First-principles data

* BiIn2Se4 in P4/nnc, S on Se's site, in the growth that favours it most: r2SCAN+rVV10 with HSE06 band edges (remark: further charges may be stable) formation energy E_f of the defect with charge 0 for a Fermi level at the top of the valence band 0.13 eV, formation energy E_f of the defect with charge -2 for a Fermi level at the top of the valence band 4.36 eV
* (100) Pr5Ni6In11 surface in Cmmm, no. 65, outermost layer 3 In, subsurface In: r²SCAN γ_surf 0.93 J m-2
* ZnSb2O4 in P42/mbc, no. 135, fluorine dopant on an oxygen site, Wyckoff site 8h, x = 0.14, y = 0.4, z = 0: r2SCAN with HSE06 band edges luminescence band width at 300 K for capture of a hole by the defect with charge 0 0.44 eV
* Bi3O2S3 in I4/mmm, no. 139, fluorine dopant on an oxygen site, at the allowed chemical potentials that minimize its formation energy: r2SCAN+rVV10 with HSE06 band edges (remark: further charges may be stable) formation energy E_f of the defect with charge +1 for a Fermi level at the top of the valence band -0.40 eV, formation energy E_f of the defect with charge 0 for a Fermi level at the top of the valence band 0.44 eV
* Sr2Zn2O2SeS in P3m1, La on Sr's site, site 1a at 0 0 0, in the growth that favours it most: r2SCAN with HSE06 band edges formation energy E_f of the defect with charge +1 for a Fermi level at the top of the valence band -1.83 eV, formation energy E_f of the defect with charge 0 for a Fermi level at the top of the valence band 1.24 eV, formation energy E_f of the defect with charge -1 for a Fermi level at the top of the valence band 5.10 eV
* Li4UO5 in I4/m, no. 87, nitrogen dopant on an oxygen site, 2b (0, 0, 0.5): r2SCAN with HSE06 band edges unpaired-spin count for q = +1 2, unpaired-spin count for q = 0 1, unpaired-spin count for q = -1 0.00
* (11-20) rhombohedral BaBiO3 surface, outermost layer O, subsurface O and O, from the bulk band edges: r²SCAN electron affinity (EA) 4.42 eV
* (011) LaCuTeS surface in P21/c, no. 14, outermost layer Cu, subsurface Te, from the bulk band edges: r²SCAN electron affinity (EA) 3.70 eV